DFT results

Task: estimate the r2SCAN result for silver incorporated on the zinc sublattice in zincite (zinc(II) oxide) (ground-state configuration in each charge state) (remark: a doubtful electronic state; not checked against measurements).
Answer: relaxation volume ΔV_rel of the +1 charge state, Fermi energy at the valence band edge 7.0 Å^3, relaxation volume of the defect with charge +1, electron chemical potential at the CBM 8.7 Å^3, biaxial strain coefficient of the formation energy ((001) plane, tensile strain positive) in charge state +1, Fermi energy at the valence-band maximum -46 meV/%, strain derivative of the defect formation energy for uniaxial stress along [100] (tensile strain positive), charge state +1, EF at the VBM, minimum over defect orientations -12 meV/% and upper limit over orientations of the formation energy vs. tensile strain slope, uniaxial stress along [100], charge +1, Fermi energy at the valence band edge -12 meV/%

Q: What does HSEsol give for aluminum incorporated on the germanium sublattice adjacent to aluminum incorporated on the germanium sublattice in rutile germanium oxide (ground-state configuration in each charge state) (remark: not checked against measurements)?
A: The relaxation volume in charge state 0 is 0.8 Å^3.

Task: estimate the r2SCAN result for a nitrogen antisite on the oxygen site adjacent to hydrogen in an interstitial position in sinoite (disilicon dinitride oxide) (ground-state configuration in each charge state) (remark: the pair may not be bound; not checked against measurements).
Answer: relaxation volume ΔV_rel of the -2 charge state, Fermi energy at the valence band edge 12.7 Å^3, relaxation volume of the defect with charge -2, electron chemical potential at the CBM -8.5 Å^3, biaxial strain coefficient of the formation energy ((001) plane, tensile strain positive) in charge state -2, Fermi energy at the valence-band maximum -245 meV/% and ∂E_form/∂ε for [100] uniaxial loading with free lateral relaxation, tensile strain positive, charge -2, Fermi energy at the VBM -180 meV/%

Task: estimate the HSE06 result for sulfur incorporated on the oxygen sublattice adjacent to sulfur incorporated on the oxygen sublattice in monoclinic hafnium dioxide (ground-state configuration in each charge state) (remark: not checked against measurements).
Answer: relaxation volume ΔV_rel of the -1 charge state, Fermi energy at the valence band edge 11.0 Å^3 and relaxation volume of the defect with charge -1, electron chemical potential at the CBM 11.0 Å^3